When YAgGe2S4 [P2/m] is calculated with LDA, the formation enthalpy is -0.85 eV/atom. We ran PET-OMat-S (machine-learned potential) on TaNi2Al3 [P4/mmm] and found that its formation enthalpy is -0.53 eV/atom. We ran r2SCAN on BaLaAg2Sn2 [P-3m1] and found that its formation enthalpy is -0.65 eV/atom. We ran LDA on ordered Sr0.5Ca0.5F [R-3m] and found that its formation enthalpy is -3.23 eV/atom. We ran r2SCAN+SOC on Rb2HgBr3Cl [Cm] and found that its formation enthalpy is -1.52 eV/atom. We ran rev-vdW-DF2 on Bi2ScO4F [C2/m] (remark: doubtful: it includes the strain energy of another functional's geometry) and found that its formation enthalpy is -2.30 eV/atom. We ran PBEsol on BaSrZnGe [R3m] and found that its formation enthalpy is -0.41 eV/atom. When RbTlO2 [R3m] is calculated with r2SCAN, the formation enthalpy is -1.13 eV/atom. We ran PET-MAD-S 1.6 (machine-learned potential) on ordered ZnS0.6Se0.4 [R3m] and found that its formation enthalpy is -0.95 eV/atom. We ran AM05 on BSiAsN4 [R3] (remark: doubtful: it includes the strain energy of another functional's geometry) and found that its formation enthalpy is -0.45 eV/atom. We ran revTPSS on LaPt2As2 [I4/mmm] (remark: doubtful: it includes the strain energy of another functional's geometry) and found that its formation enthalpy is -0.87 eV/atom. When CaMg2Al2 [I4/mmm] is calculated with RPA@r2SCAN, the formation enthalpy is -0.13 eV/atom. We ran SevenNet-0 (machine-learned potential) on CuGeBiTe [R3m] and found that its formation enthalpy is 0.04 eV/atom. We ran WC on ordered Ta0.5Nb0.5PO5 [Amm2] and found that its formation enthalpy is -2.38 eV/atom. When NaYSSe [R3m] is calculated with MACE-MPA-0 (machine-learned potential), the formation enthalpy is -1.79 eV/atom. When NaGaGeS4 [I-4] is calculated with r2SCAN, the formation enthalpy is -0.85 eV/atom. We ran MS2 on Cs2KAlH6 [Fm-3m] (remark: doubtful: it includes the strain energy of another functional's geometry) and found that its formation enthalpy is -0.37 eV/atom. When W4Mo2C3Si3 [P3m1] is calculated with HSE06, the formation enthalpy is -0.08 eV/atom. We ran PET-MAD-S 1.6 (machine-learned potential) on Ta2Nb2CN [P-3m1] and found that its formation enthalpy is -0.82 eV/atom. When Y3PdZn2 [P-3m1] is calculated with PET-OMAD-S (machine-learned potential), the formation enthalpy is -0.54 eV/atom. When Sc3Zn2Ga [P-3m1] is calculated with MS1, the formation enthalpy is -0.51 eV/atom. When CaTaNO2 [I4/mcm] is calculated with BLYP (remark: doubtful: it includes the strain energy of another functional's geometry), the formation enthalpy is -2.48 eV/atom. We ran LDA on NiCo2SiGe [P-6m2] and found that its formation enthalpy is -0.38 eV/atom. We ran LDA on Cs2AgF5 [P4/mmm] and found that its formation enthalpy is -2.26 eV/atom. When Cs4ZnAsP [R3m] is calculated with MACE-MPA-0+D3(BJ) (machine-learned potential), the formation enthalpy is -0.38 eV/atom. When ZnHg2Te3 [I-4m2] is calculated with r2SCAN+D3(BJ), the formation enthalpy is -0.28 eV/atom. We ran r2SCAN+rVV10 on V2Cr3 [I4/mmm] and found that its formation enthalpy is 0.05 eV/atom. We ran LDA on ordered Mg0.2Cd0.8Se [R3m] and found that its formation enthalpy is -0.66 eV/atom. We ran HSE06 on ordered HgS0.4Se0.6 [R3m] and found that its formation enthalpy is -0.28 eV/atom. We ran PBEsol on Ga2AlPSb2 [I-4m2] and found that its formation enthalpy is -0.15 eV/atom. When Cu3AuSn2 [P-3m1] is calculated with AM05, the formation enthalpy is 0.06 eV/atom. We ran PBEsol on RhPtRuAl3 [P4mm] and found that its formation enthalpy is -0.95 eV/atom.